DFT results

Within optPBE-vdW, a (10-10)-oriented YNiSn surface (P-62m) (d_slab = 12.5 Å) is found to have a density of states within about 0.2 eV of the Fermi level of 0.668 states/eV per atom.
SrCuInS3 (P2_1/m) was studied in TASK (remark: doubtful), where its hole mass (harmonic mean over directions) equals 1.466 m_e.
The point defect V_Te[0] (site 2 of 2) in a sheet of silicon ditelluride (24 atoms/cell) was studied in GLLB-SC, where its calculated widest gap near the Fermi level equals 2.670 eV and its calculated gap between filled and empty levels equals 2.670 eV.
BaLaNiO4 (Cmcm) was studied in DFT (r2SCAN), where its volume equals 13.7 Å³/atom.
The (100) surface of Ir4CuGa3 (I4/mmm) (6.4 Å film) was studied in DFT (r2SCAN), where its surface energy equals 1.86 J/m2.
An ultrathin sheet of ZrSSe (P2/m) (2-layer slab) was studied in vdW-DF3-opt2, where its ionization energy equals 6.04 eV.
Within DFT-PBEsol, TaNbP2 (C2) is found to have a formation energy of -1.07 eV/atom.
Within MVS, a (110)-oriented TiNbMnRu surface (P4mm) (d_slab = 19.3 Å) is found to have a work function of 4.58 eV.